Simulation summary

manganese iron carbide (MnFe₄C₃) [Cmcm]; r²SCAN; magnetic moment per atom: 0.0 μB/atom